DFT results

According to DFT (r2SCAN), the (201) surface of DyNiSb2 (P4/nmm) (no spin) has a γ_surf of 0.84 J/m^2.

According to r²SCAN+rVV10, a (11-20)-oriented surface of AcN (R3m, no. 160) has a γ_surf of 0.99 J/m^2.

At the r²SCAN+rVV10 level, the (410) surface of Cs2DyAg3Te4 (Pnma) shows a γ_surf of 0.40 J/m^2.

At the r²SCAN+rVV10 level, a (10-12)-oriented surface of Zn2Mg5Se7 (P3m1, no. 156) (remark: may be polar) shows a γ_surf of 0.71 J/m^2.

According to r²SCAN+rVV10, a (100)-oriented surface of ZnAg2SiTe4 (I-4, no. 82) (remark: perhaps lowered by a distortion) has a γ_surf of 0.48 J/m^2.

According to r²SCAN+rVV10, a (11-20)-oriented surface of SnS (R3m, no. 160) (remark: perhaps lowered by a distortion) has a γ_surf of 0.29 J/m^2.

At the DFT (r2SCAN) level, a (20-21)-oriented surface of CrMoC2 (P-6m2, no. 187) (treated as non-magnetic) shows a γ_surf of 3.26 J/m^2.

At the DFT (r2SCAN) level, a (101)-oriented surface of PbBrCl (Pnma, no. 62) shows a γ_surf of 0.21 J/m^2.